Within r²SCAN on HSE06 geometries, the vacancy–vacancy complex (V_As–V_Ga) in gallium monoarsenide (charge +1, spin 1/2, about Cs symmetry, nucleus: As with 4 Ga at 2.45 to 2.47 Å, 4.08 Å from the atom with the most spin, mean of 2 alike) (remark: sensitive to the k-mesh; the isotropic part lacks core polarization; in a test radical the isotropic part was over 25% off the all-electron value) is found to have an isotropic ⁷⁵As hyperfine coupling a of 19.4 MHz and an axial ⁷⁵As hyperfine coupling b (A∥ = a + 2b) of 18.4 MHz.